Simulation summary

Q: What does PBEsol at r2SCAN's lattice give for a complex of substitutional Al on the La site and substitutional Hf on the La site in hexagonal lanthanum sesquioxide (P-3m1) (charge +1, C1 but nearly Cs symmetry)?
A: The mean distance from Al to 4 O neighbours (for the defect's Al) is 1.817 Å.